{"compound": "RhRuZrMg", "space_group": "P4mm", "method": "r²SCAN", "Fermi-level DOS projected onto Zr 4d orbitals (per eV per Zr atom)": 0.38, "Fermi-level DOS projected onto Ru 4d orbitals (per eV per Ru atom)": 0.41, "Fermi-level DOS projected onto Rh 4d orbitals (per eV per Rh atom)": 0.42}
{"compound": "CdNa6F12", "space_group": "R-3", "method": "r²SCAN", "Fermi-level DOS projected onto Cd 4d orbitals (per eV per Cd atom)": 0.77, "Fermi-level DOS projected onto F 2p orbitals (per eV per F atom)": 0.30}
{"compound": "MoW3Te2Se2S4", "space_group": "P3m1", "method": "r2SCAN+rVV10", "Fermi-level DOS projected onto W 5d orbitals (per eV per W atom)": 0.024, "Fermi-level DOS projected onto Mo 4d orbitals (per eV per Mo atom)": 0.20, "Fermi-level DOS projected onto Te 5s orbitals (per eV per Te atom)": 0.00, "Fermi-level DOS projected onto Te 5p orbitals (per eV per Te atom)": 0.20, "Fermi-level DOS projected onto Se 4p orbitals (per eV per Se atom)": 0.00, "Fermi-level DOS projected onto S 3p orbitals (per eV per S atom)": 0.007}
{"compound": "MgNi2In2", "space_group": "Pmmn", "method": "r²SCAN", "Fermi-level DOS projected onto Ni 3d orbitals (per eV per Ni atom)": 0.60, "Fermi-level DOS projected onto In 5s orbitals (per eV per In atom)": 0.064, "Fermi-level DOS projected onto In 5p orbitals (per eV per In atom)": 0.45}
{"compound": "Sc3CBi", "space_group": "Cmmm", "method": "r²SCAN", "Fermi-level DOS projected onto Sc 3d orbitals (per eV per Sc atom)": 0.72, "Fermi-level DOS projected onto C 2p orbitals (per eV per C atom)": 0.056, "Fermi-level DOS projected onto Bi 6s orbitals (per eV per Bi atom)": 0.012, "Fermi-level DOS projected onto Bi 6p orbitals (per eV per Bi atom)": 0.074}
{"compound": "YScAu", "space_group": "Pnma", "method": "r²SCAN", "Fermi-level DOS projected onto Y 4d orbitals (per eV per Y atom)": 0.78, "Fermi-level DOS projected onto Sc 3d orbitals (per eV per Sc atom)": 0.59, "Fermi-level DOS projected onto Au 5d orbitals (per eV per Au atom)": 0.050}
{"compound": "Ni2TaMg", "space_group": "P4/mmm", "method": "r²SCAN", "Fermi-level DOS projected onto Ta 5d orbitals (per eV per Ta atom)": 1.00, "Fermi-level DOS projected onto Ni 3d orbitals (per eV per Ni atom)": 0.58}
{"compound": "TlNiRu2O8", "space_group": "C2/m", "method": "r2SCAN+U", "Fermi-level DOS projected onto Tl 6s orbitals (per eV per Tl atom)": 0.060, "Fermi-level DOS projected onto Tl 6p orbitals (per eV per Tl atom)": 0.049, "Fermi-level DOS projected onto Ni 3d orbitals (per eV per Ni atom)": 0.14, "Fermi-level DOS projected onto Ru 4d orbitals (per eV per Ru atom)": 0.61, "Fermi-level DOS projected onto O 2p orbitals (per eV per O atom)": 0.24}